First-principles data

1. iPr-dad adsorbed on Al-terminated NiAl(100), iPr-dad: 1,4-diisopropyl-1,4-diazabutadiene: r2SCAN+rVV10//rev-vdW-DF2 (remark: the same calculation in rev-vdW-DF2 missed its lab check) adsorption energy, with more negative values meaning stronger binding -4.47 eV, E$_{form}$ (ref. CH$_4$(g), NH$_3$(g), H$_2$(g)) 4.93 eV
2. AlMe2(OiPr) adsorbed on bare GaAs(110), 0.74 intact molecules per nm²: RPBE-D3//r2SCAN+rVV10 (remark: the same calculation in r2SCAN+rVV10 missed its lab check; counts from the monomer, though the vapour can be largely dimers) E$_{ad}$ (negative values indicate attraction to the surface) -1.39 eV
3. CoCp2 adsorbed on bare β-Ga2O3(010), 0.73 intact molecules per nm²: HSE06-D3//r2SCAN+rVV10 (remark: not checked against measurements; the surface is metastable, as it has a lower form; at best metastable, as a reacted form is lower in r2SCAN+rVV10) E$_{ad}$ (negative values indicate attraction to the surface) -1.44 eV
4. WOF$_4$ adsorbed on the O-precovered (12.9 nm⁻²), Si-terminated (112) surface of tetragonal WSi$_2$, periodic surface cell of 1.24 square nanometres: rev-vdW-DF2 (remark: this method missed its lab check on clean surfaces; the surface itself rearranges; it may split as it lands; may include a further rebuilding of the surface) adsorption energy, with more negative values meaning stronger binding -0.54 eV, change in adsorption energy relative to the clean surface (positive = weaker binding) 0.02 eV